SCAN+rVV10 predicts that BeAg2SnSe4 [I-4] has a mean electron mass of 0.11 electron masses.

SCAN+rVV10 gives Ba2MgAl2As4 [C2/m] a mean electron mass of 0.33 electron masses.

r2SCAN meta-GGA gives Mg2TaN3 [C2/c] a mean electron mass of 0.61 electron masses.

DFT-LDA gives Bi2OSF2 [Pmc2_1] (remark: doubtful) a mean electron mass of 0.58 electron masses.

HSE06 hybrid DFT gives Cs2SrSn2Se4 [C2/m] a mean electron mass of 0.35 electron masses.

r²SCAN+D3(BJ) predicts that Cu2SnBr6 [R-3] has a mean electron mass of 0.23 electron masses.

DFT-LDA gives ordered Li2S0.5Se0.5 [P4/mmm] a mean electron mass of 0.38 electron masses.

r2SCAN meta-GGA gives Pb8Se3TeS4 [Pm] (remark: doubtful) a mean electron mass of 0.18 electron masses.

DFT (PBEsol) predicts that LaInZnTe3 [P2_1/m] has a mean electron mass of 0.21 electron masses.

r2SCAN meta-GGA predicts that Pb5S2SeTe2 [C2/m] (remark: doubtful) has a mean electron mass of 0.16 electron masses.

r2SCAN meta-GGA gives AuCuSeS3 [P2_1/m] a mean electron mass of 0.82 electron masses.

r2SCAN meta-GGA predicts that trisodium antimonate [P4_122] has a mean electron mass of 0.40 electron masses.

r2SCAN meta-GGA predicts that Ba4Hg2AsP3 [Cm] has a mean electron mass of 0.19 electron masses.

DFT (PBEsol) gives GaAlS3 [R3c] a mean electron mass of 0.17 electron masses.

DFT (PBEsol) predicts that ordered TlBr0.8I0.2 [I4/mmm] has a mean electron mass of 0.31 electron masses.

HSE06 hybrid DFT predicts that Sr5SnSe6 [C2/m] (remark: doubtful) has a mean electron mass of 0.40 electron masses.